{"formula": "MgCa2PAs", "sg": "Cmc2_1", "case": "neutral vacant As site (Va_As), vs. pure elements, 30 atoms/cell", "xc": "PBEsol", "defect formation enthalpy ΔHf [eV]": 3.8}
{"formula": "CsCl-type PdCa", "sg": "Pm-3m", "case": "neutral vacant Pd site (Va_Pd), 32-site supercell", "xc": "r²SCAN", "N(E) within ~0.4 eV of EF [states/eV per atom]": 0.352}